When a substitutional Hf impurity at the Ti site in ZrTiGe (I4/mmm) (sublattice concentration 1/10) is calculated with DFT-r2SCAN, the DOS within ~0.4 eV of E_F is 0.905 states/eV per atom.

We ran HISS on a neutral Mo vacancy in Ta2MoN3 (P-62m) (36-atom cell) and found that its DOS within ~0.4 eV of E_F is 0.185 states/eV per atom.

We ran DFT-HSE06 on In₄Al₇GeP₁₂ (P1) (intermediate defect pair) (remark: doubtful: the reference from which the result counts may be unsound) and found that its pair interaction energy (negative = attractive) is -0.323 eV.

We ran DFT-r2SCAN on MgV₂O₆ (C2/c) and found that its unit-cell edge length a is 10.01 Å, its lattice constant b is 8.971 Å, its unit-cell edge length c is 5.790 Å, its mass density is 3.039 g/cc, its mean NN distance is 1.722 Å and its β (conventional cell) is 110.9 °.

We ran DFT-PBEsol on a neutral Mg-on-In antisite in MgPd3In3 (R-3m) (28-atom cell, from the pure elements) and found that its formation enthalpy is -0.37 eV.

When ordered K₀.₈Na₀.₂At (R-3m) is calculated with DFT-PBEsol, the Debye temperature derived from elastic moduli is 103.7 K.

When Ti₃TaIn₂ (P-3m1) is calculated with DFT-HSE06, the theoretical bandgap is 0.00 eV.

When VNiGa (11-20) (P-6m2) (film thickness 6.1 Å) is calculated with DFT-PBEsol, the theoretical bandgap is 0.00 eV.